Calculated properties

crystal; case; method; remark; result
isolated system of one neutral sulfur atom and one neutral tin atom; lowest potential curve found, separated-atom asymptote set to zero; scalar-relativistic ωB97M-V; not checked against measurements; "two-body interaction energy at 0.6 Å separation 865.5 eV; two-body interaction energy at 0.7 Å separation 519.9 eV; two-body interaction energy at 0.8 Å separation 312.7 eV; two-body interaction energy at 0.9 Å separation 194.1 eV; two-body interaction energy at 1 Å separation 124.8 eV; two-body interaction energy at 1.1 Å separation 82.11 eV"
an isolated pair of neutral Be and Ta atoms; lowest electronic state found, relative to the separate atoms; scalar-relativistic CCSD(T); not checked against measurements; "two-body interaction energy at 0.15 Å separation 8659.9 eV; two-body interaction energy at 0.2 Å separation 4772.3 eV; two-body interaction energy at 0.25 Å separation 2890.0 eV; two-body interaction energy at 0.3 Å separation 1882.3 eV; two-body interaction energy at 0.35 Å separation 1282.5 eV; two-body interaction energy at 0.4 Å separation 896.9 eV"
isolated system of one neutral vanadium atom and one neutral yttrium atom; lowest potential curve found, separated-atom asymptote set to zero; scalar-relativistic MP2; "not checked against measurements; less sure, as one determinant describes the pair poorly; far from CCSD(T), as second order isn't enough"; two-body interaction energy at 1.8 Å separation -0.787 eV
isolated system of one neutral hydrogen atom and one neutral platinum atom; lowest potential curve found, separated-atom asymptote set to zero; scalar-relativistic MP2; not checked against measurements; "two-body interaction energy at 0.07 Å separation 8430.8 eV; two-body interaction energy at 0.1 Å separation 4795.3 eV; two-body interaction energy at 0.125 Å separation 3275.3 eV; two-body interaction energy at 0.15 Å separation 2337.1 eV; two-body interaction energy at 0.2 Å separation 1294.4 eV; two-body interaction energy at 0.25 Å separation 788.1 eV"
isolated system of one neutral nickel atom and one neutral technetium atom; lowest potential curve found, separated-atom asymptote set to zero; scalar-relativistic ωB97M-V; not checked against measurements; "two-body interaction energy at 0.3 Å separation 7744.3 eV; two-body interaction energy at 0.35 Å separation 5199.7 eV; two-body interaction energy at 0.4 Å separation 3607.9 eV; two-body interaction energy at 0.45 Å separation 2569.3 eV; two-body interaction energy at 0.5 Å separation 1883.7 eV; two-body interaction energy at 0.6 Å separation 1016.9 eV"
isolated system of one neutral phosphorus atom and one neutral argon atom; lowest potential curve found, separated-atom asymptote set to zero; scalar-relativistic LDA; not checked against measurements; "two-body interaction energy at 1 Å separation 80.14 eV; two-body interaction energy at 1.1 Å separation 51.79 eV; two-body interaction energy at 1.2 Å separation 33.27 eV; two-body interaction energy at 1.3 Å separation 21.42 eV; two-body interaction energy at 1.4 Å separation 13.89 eV; two-body interaction energy at 1.5 Å separation 9.119 eV"
isolated system of one neutral palladium atom and one neutral cesium atom; lowest potential curve found, separated-atom asymptote set to zero; scalar-relativistic MP2; not checked against measurements; "two-body interaction energy at 0.45 Å separation 4669.9 eV; two-body interaction energy at 0.5 Å separation 3466.2 eV; two-body interaction energy at 0.6 Å separation 1961.4 eV; two-body interaction energy at 0.9 Å separation 448.6 eV; two-body interaction energy at 1 Å separation 282.1 eV; two-body interaction energy at 1.1 Å separation 177.0 eV"
an isolated pair of neutral C and Mn atoms; lowest electronic state found, relative to the separate atoms; scalar-relativistic PBE0; not checked against measurements; "two-body interaction energy at 0.1 Å separation 10763.7 eV; two-body interaction energy at 0.125 Å separation 7518.7 eV; two-body interaction energy at 0.15 Å separation 5497.3 eV; two-body interaction energy at 0.2 Å separation 3169.4 eV; two-body interaction energy at 0.25 Å separation 1956.8 eV; two-body interaction energy at 0.3 Å separation 1281.1 eV"
isolated system of one neutral chlorine atom and one neutral gallium atom; lowest potential curve found, separated-atom asymptote set to zero; scalar-relativistic MP2; not checked against measurements; "two-body interaction energy at 1.1 Å separation 49.94 eV; two-body interaction energy at 1.2 Å separation 31.33 eV; two-body interaction energy at 1.3 Å separation 18.64 eV; two-body interaction energy at 1.4 Å separation 10.08 eV; two-body interaction energy at 1.5 Å separation 4.388 eV; two-body interaction energy at 1.6 Å separation 0.663 eV"
an isolated pair of neutral Ca and Ge atoms; lowest electronic state found, relative to the separate atoms; scalar-relativistic MP2; not checked against measurements; "two-body interaction energy at 1.1 Å separation 70.25 eV; two-body interaction energy at 1.2 Å separation 46.42 eV; two-body interaction energy at 1.3 Å separation 30.90 eV; two-body interaction energy at 1.4 Å separation 20.81 eV; two-body interaction energy at 1.5 Å separation 14.20 eV; two-body interaction energy at 1.6 Å separation 9.812 eV"
isolated system of one neutral gallium atom and one neutral mercury atom; lowest potential curve found, separated-atom asymptote set to zero; scalar-relativistic Hartree-Fock; not checked against measurements; "two-body interaction energy at 0.8 Å separation 526.7 eV; two-body interaction energy at 0.9 Å separation 328.5 eV; two-body interaction energy at 1 Å separation 210.0 eV; two-body interaction energy at 1.1 Å separation 133.5 eV; two-body interaction energy at 1.2 Å separation 85.25 eV; two-body interaction energy at 1.3 Å separation 55.03 eV"
an isolated pair of neutral Zr and Ru atoms; lowest electronic state found, relative to the separate atoms; scalar-relativistic MP2; "not checked against measurements; less sure, as one determinant describes the pair poorly; far from CCSD(T), as second order isn't enough"; "two-body interaction energy at 1.4 Å separation 14.09 eV; two-body interaction energy at 1.5 Å separation 3.592 eV; two-body interaction energy at 1.6 Å separation -2.746 eV"
an isolated pair of neutral Sc and Mo atoms; lowest electronic state found, relative to the separate atoms; scalar-relativistic PBE0; not checked against measurements; two-body interaction energy at 2 Å separation -1.050 eV
isolated system of one neutral calcium atom and one neutral cobalt atom; lowest potential curve found, separated-atom asymptote set to zero; scalar-relativistic MP2; not checked against measurements; "two-body interaction energy at 0.5 Å separation 1020.3 eV; two-body interaction energy at 0.6 Å separation 534.5 eV; two-body interaction energy at 0.7 Å separation 287.0 eV; two-body interaction energy at 0.8 Å separation 161.7 eV; two-body interaction energy at 0.9 Å separation 94.70 eV; two-body interaction energy at 1 Å separation 56.03 eV"
an isolated pair of neutral Be and C atoms; lowest electronic state found, relative to the separate atoms; scalar-relativistic PBE0; not checked against measurements; "two-body interaction energy at 0.05 Å separation 5144.6 eV; two-body interaction energy at 0.07 Å separation 3318.3 eV; two-body interaction energy at 0.1 Å separation 2024.4 eV; two-body interaction energy at 0.125 Å separation 1456.0 eV; two-body interaction energy at 0.15 Å separation 1093.2 eV; two-body interaction energy at 0.2 Å separation 662.6 eV"
isolated system of one neutral aluminum atom and one neutral thallium atom; lowest potential curve found, separated-atom asymptote set to zero; scalar-relativistic r²SCAN; not checked against measurements; "two-body interaction energy at 0.6 Å separation 870.0 eV; two-body interaction energy at 0.7 Å separation 522.8 eV; two-body interaction energy at 0.8 Å separation 329.5 eV; two-body interaction energy at 0.9 Å separation 209.7 eV"
isolated system of one neutral neon atom and one neutral scandium atom; lowest potential curve found, separated-atom asymptote set to zero; scalar-relativistic r²SCAN; not checked against measurements; "two-body interaction energy at 0.125 Å separation 10496.5 eV; two-body interaction energy at 0.15 Å separation 7670.5 eV; two-body interaction energy at 0.2 Å separation 4432.2 eV; two-body interaction energy at 0.25 Å separation 2769.5 eV; two-body interaction energy at 0.3 Å separation 1852.1 eV; two-body interaction energy at 0.35 Å separation 1312.7 eV"
an isolated pair of neutral Ar and Sr atoms; lowest electronic state found, relative to the separate atoms; scalar-relativistic MP2; not checked against measurements; "two-body interaction energy at 0.4 Å separation 2478.2 eV; two-body interaction energy at 0.45 Å separation 1767.8 eV; two-body interaction energy at 0.5 Å separation 1287.4 eV; two-body interaction energy at 0.6 Å separation 743.0 eV; two-body interaction energy at 0.7 Å separation 469.2 eV; two-body interaction energy at 0.8 Å separation 311.2 eV"
isolated system of one neutral cadmium atom and one neutral tungsten atom; lowest potential curve found, separated-atom asymptote set to zero; scalar-relativistic LDA; not checked against measurements; "two-body interaction energy at 0.9 Å separation 418.8 eV; two-body interaction energy at 1 Å separation 259.2 eV"
isolated system of one neutral boron atom and one neutral fluorine atom; lowest potential curve found, separated-atom asymptote set to zero; scalar-relativistic MP2; not checked against measurements; "two-body interaction energy at 0.25 Å separation 702.7 eV; two-body interaction energy at 0.3 Å separation 480.4 eV; two-body interaction energy at 0.35 Å separation 348.6 eV; two-body interaction energy at 0.4 Å separation 261.1 eV; two-body interaction energy at 0.45 Å separation 193.0 eV; two-body interaction energy at 0.5 Å separation 139.5 eV"
isolated system of one neutral nitrogen atom and one neutral selenium atom; lowest potential curve found, separated-atom asymptote set to zero; scalar-relativistic LDA; not checked against measurements; "two-body interaction energy at 0.9 Å separation 59.63 eV; two-body interaction energy at 1 Å separation 32.09 eV; two-body interaction energy at 1.1 Å separation 15.31 eV; two-body interaction energy at 1.2 Å separation 5.389 eV; two-body interaction energy at 1.3 Å separation -0.278 eV; two-body interaction energy at 1.4 Å separation -3.336 eV"
isolated system of one neutral phosphorus atom and one neutral lead atom; lowest potential curve found, separated-atom asymptote set to zero; scalar-relativistic CCSD(T); "not checked against measurements; lacks spin-orbit coupling, which matters here"; "two-body interaction energy at 1.6 Å separation 10.12 eV; two-body interaction energy at 1.8 Å separation 2.376 eV; two-body interaction energy at 2 Å separation -0.911 eV; two-body interaction energy at 2.2 Å separation -2.046 eV"
isolated system of one neutral neon atom and one neutral phosphorus atom; lowest potential curve found, separated-atom asymptote set to zero; scalar-relativistic r²SCAN; not checked against measurements; "two-body interaction energy at 0.1 Å separation 11157.3 eV; two-body interaction energy at 0.125 Å separation 7836.1 eV; two-body interaction energy at 0.15 Å separation 5790.8 eV; two-body interaction energy at 0.2 Å separation 3445.6 eV; two-body interaction energy at 0.25 Å separation 2178.8 eV; two-body interaction energy at 0.3 Å separation 1442.1 eV"
an isolated pair of neutral He and N atoms; lowest electronic state found, relative to the separate atoms; scalar-relativistic MP2; not checked against measurements; "two-body interaction energy at 0.6 Å separation 21.76 eV; two-body interaction energy at 0.7 Å separation 12.40 eV; two-body interaction energy at 0.8 Å separation 7.956 eV; two-body interaction energy at 0.9 Å separation 5.848 eV; two-body interaction energy at 1 Å separation 4.825 eV; two-body interaction energy at 1.1 Å separation 4.289 eV"